| compound | symmetry | theory | remark | formation energy [eV/atom] |
|---|---|---|---|---|
| RuPdNi₂B₂ | Fmm2, no. 42 | DFT-HSE06 | doubtful: it includes the strain energy of another functional's geometry | -0.05 |
| MgZnW2O8 | P2 | DFT-PBEsol | - | -2.26 |